{"compound": "HfZrMoN3", "space_group": "P-6m2", "system": "neutral N vacancy (next to 3 Hf and 3 Zr), 48-atom cell, from the pure elements", "method": "DFT-HSE06", "remark": "doubtful: it includes the strain energy of another functional's geometry", "defect formation energy [eV]": 3.4}